First-principles data

According to r²SCAN+D3(BJ), AuGaTe2 (space group #1) ((001) in-plane biaxial strain of +1%) has a lowest ω_opt(Γ) (< 0 if imaginary) of 27.63 cm⁻¹.
At the DFT (r2SCAN) level, CsBaCO3F (space group #187) shows a lowest ω_opt(Γ) (< 0 if imaginary) of 69.36 cm⁻¹.
According to rVV10, titanium trichloride (space group #148) (under 3 GPa) has a lowest ω_opt(Γ) (< 0 if imaginary) of -191.2 cm⁻¹.
According to rVV10, titanium diselenide (space group #186) ((0001) in-plane biaxial strain of -0.8%) has a lowest ω_opt(Γ) (< 0 if imaginary) of 20.91 cm⁻¹.
According to vdW-DF3-opt1, KNaHgTe2 (space group I-4m2) has a lowest ω_opt(Γ) (< 0 if imaginary) of 56.95 cm⁻¹.
According to vdW-DF-cx, Cu2Al3 (space group #164) (+2% axial strain in the [11-20] direction) has a lowest ω_opt(Γ) (< 0 if imaginary) of 105.6 cm⁻¹.
According to HSE03, MgScTiCSn (space group #47) (+2.25% axial strain in the [010] direction) has a lowest ω_opt(Γ) (< 0 if imaginary) of 121.0 cm⁻¹.
According to DFT-LDA, NaHS (space group P21/m) (on the lattice of NaHSe) has a lowest ω_opt(Γ) (< 0 if imaginary) of 75.51 cm⁻¹.
At the MACE-MPA-0 (machine-learned potential) level, Hf3TiP4 (space group P3m1) (at 5 GPa) shows a lowest ω_opt(Γ) (< 0 if imaginary) of 81.10 cm⁻¹.
According to PET-MAD-S 1.6 (machine-learned potential), HfIrCu (space group #63) ((010) in-plane biaxial strain of -2.25%) has a lowest ω_opt(Γ) (< 0 if imaginary) of 88.56 cm⁻¹.
At the DFT (PBEsol) level, In5GaSb6 (space group #157) shows a lowest ω_opt(Γ) (< 0 if imaginary) of 29.36 cm⁻¹, an average κL at 300 K of 8.023 W/(m K), a lattice thermal conductivity perpendicular to the c axis at 300 K of 7.824 W/(m K), a lattice thermal conductivity parallel to c (300 K) of 8.420 W/(m K) and a direction-averaged lattice contribution to the thermal conductivity at 300 K with every element isotopically pure of 8.057 W/(m K).
According to SOGGA11, bismuth oxysulfide (space group #164) ((0001) in-plane biaxial strain of -2%) has a lowest ω_opt(Γ) (< 0 if imaginary) of 73.21 cm⁻¹.